{"compound": "MgGeSb2", "space_group": "I-42d", "method": "r²SCAN", "bulk modulus [GPa]": 45}
{"compound": "Li3MgNiO2F3", "space_group": "I4mm", "method": "r²SCAN", "bulk modulus [GPa]": 116}
{"compound": "Li2CaO", "space_group": "P3m1", "method": "r²SCAN", "volume [Å³/atom]": 18.8}
{"compound": "IrVO4", "space_group": "I41md", "method": "r²SCAN+U", "density [g/cm³]": 8.27, "energy above competing phases [meV/atom]": 18, "states at Fermi level [per eV per atom]": 0.21}
{"compound": "Sc4Te4Se", "space_group": "C2/m", "method": "r²SCAN, with independent particles", "film's extinction coefficient k at 365 nm": 1.43, "film's refractive index n at 365 nm": 2.81}
{"compound": "MgPdF6", "space_group": "P312", "system": "gap: own, wavelength: 250, period: 100, width: 30, height: 150", "method": "r²SCAN with the gap of VASP's r²SCAN, with independent particles", "film's refractive index n at 250 nm": 2.24, "film's extinction coefficient k at 250 nm": 0.84}
{"compound": "CsRb4SnP3", "space_group": "P21/c", "method": "HSE", "calculated least direct gap [eV]": 1.63}
{"compound": "LiTiPtIn", "space_group": "F-43m", "system": "temperature: 600, bands: hse06, carriers: holes, doping: 19", "method": "strained cells' stresses (r²SCAN)", "longitudinal modulus, as AMSET was given it [GPa]": 219}
{"compound": "Ni2Te", "space_group": "Pnma", "method": "r²SCAN", "net magnetic moment [μB/atom]": 0.00}
{"compound": "Rb2KBi3O9", "space_group": "P4/mmm", "system": "(201) surface plane", "method": "r²SCAN", "surface energy [J/m2]": 0.78}
{"compound": "MgTi3Ta2N6", "space_group": "C2/m", "method": "GGA-PBEsol", "shear modulus [GPa]": 193, "Young's modulus [GPa]": 476}
{"compound": "Zr2TaNb6Pb", "space_group": "P4/mmm", "method": "r²SCAN", "net magnetic moment [μB/atom]": 0.00}
{"compound": "GeAsTe3", "space_group": "P21/m", "method": "Eliashberg theory (on r²SCAN's linear response, with PBEsol's spin-orbit correction)", "Sommerfeld coefficient γ in r2SCAN, with any correction for spin-orbit coupling [mJ/(mol K²)]": 9.43, "superconducting temperature by anisotropic Eliashberg theory in r2SCAN, with any correction for spin-orbit coupling [K]": 4.9, "electron-phonon coupling λ": 1.03, "superconducting temperature by isotropic Eliashberg theory in r2SCAN, with any correction for spin-orbit coupling [K]": 4.6, "spread of the superconducting gap over the Fermi surface in r2SCAN, with any correction for spin-orbit coupling [%]": 36, "London penetration depth without defects in r2SCAN, with any correction for spin-orbit coupling [nm]": 114}
{"compound": "In4Te7Se3", "space_group": "Pm", "method": "r²SCAN+rVV10", "density [g/cm³]": 5.85, "energy above competing phases [meV/atom]": 27, "cohesive energy [eV/atom]": 2.96}
{"compound": "NiPtS2", "space_group": "Pmna", "system": "temperature: 300", "method": "Boltzmann equation in PET-MAD, on a structure that the potential relaxed and DFT didn't", "share of the lattice thermal conductivity that is tunnelling between modes at 300 K by the Boltzmann equation in a learned potential [%]": 0.30, "share of the heat-carrying phonons' scattering that is by four-phonon collisions at 300 K by the Boltzmann equation in a learned potential [%]": 8.1, "free path beyond which half of the heat is carried at 300 K by the Boltzmann equation in a learned potential [nm]": 122.8, "lattice thermal conductivity along a at 300 K by the Boltzmann equation in a learned potential [W/(m K)]": 25.12, "lattice thermal conductivity along b at 300 K by the Boltzmann equation in a learned potential [W/(m K)]": 29.00, "lattice thermal conductivity along c at 300 K by the Boltzmann equation in a learned potential [W/(m K)]": 33.29}
{"compound": "NaLi2In3Se3S3", "space_group": "Cm", "method": "HSE", "complexity factor of the electrons in HSE06": 3.2, "electron mass in HSE06, in the lightest direction [mₑ]": 0.35, "electron mass in HSE06, in the heaviest direction [mₑ]": 0.54, "least vertical distance from the electrons' band to the next, near its edge, in HSE06 [eV]": 1.16, "assured complexity factor of the electrons in HSE06": 1.1, "assured density-of-states mass of the electrons in HSE06 [mₑ]": 0.43}
{"compound": "Pt5Hf4GeS20", "space_group": "C2/m", "method": "MPB, on r²SCAN+rVV10 with the gap of HSE06", "least pitch of two waveguides at 1310 nm [nm]": 910}
{"compound": "CuS2", "space_group": "Pnnm", "method": "r²SCAN", "width of the clear window above the lowest plasmon [eV]": 0.00, "width of the hyperbolic range of photon energy [eV]": 0.00, "chroma C*": 34, "lightness L*": 45, "redness a*": 31, "yellowness b*": -14}
{"compound": "ScMg3Si4", "space_group": "Pmm2", "method": "r²SCAN", "net magnetic moment [μB/atom]": 0.00}
{"compound": "Ag2HgGeS4", "space_group": "I-42m", "system": "(101) surface plane", "method": "r²SCAN", "surface energy [J/m2]": 0.32}
{"compound": "Cs3Rh2Cl9", "space_group": "P63/mmc", "method": "AMSET (on r²SCAN's bands)", "mobility of electrons in the photodiode [cm²/(V s)]": 1.1, "mobility of holes in the photodiode [cm²/(V s)]": 0.1}
{"compound": "Li2HfP2", "space_group": "P-3m1", "system": "temperature: 300, grain: 50", "method": "Boltzmann equation in PET-MAD, on a structure that the potential relaxed and DFT didn't", "remark": "without scattering by electrons", "lattice thermal conductivity along b at 300 K by the Boltzmann equation in a learned potential [W/(m K)]": 9.07, "lattice thermal conductivity along c at 300 K by the Boltzmann equation in a learned potential [W/(m K)]": 5.49, "mean lattice thermal conductivity in grains of 50 nm at 300 K by the Boltzmann equation in a learned potential [W/(m K)]": 3.74}
{"compound": "K2MgGa3F12", "space_group": "Pn-3m", "method": "r²SCAN", "density [g/cm³]": 3.65, "energy above competing phases [meV/atom]": 133, "cohesive energy [eV/atom]": 4.20, "states at Fermi level [per eV per atom]": 0.09}
{"compound": "Tl2GaGe2Si2BO12", "space_group": "I41", "method": "r²SCAN", "lattice thermal conductivity along a at 300 K by the Boltzmann equation in r2SCAN [W/(m K)]": 0.76, "lattice thermal conductivity along b at 300 K by the Boltzmann equation in r2SCAN [W/(m K)]": 0.76, "lattice thermal conductivity along c at 300 K by the Boltzmann equation in r2SCAN [W/(m K)]": 0.88, "free path beyond which half of the heat is carried at 300 K by the Boltzmann equation in r2SCAN [nm]": 0.9, "mean lattice thermal conductivity with one isotope of each element at 300 K by the Boltzmann equation in r2SCAN [W/(m K)]": 0.80, "share of the heat-carrying phonons' scattering that is by four-phonon collisions at 300 K by the Boltzmann equation in r2SCAN [%]": 24.7}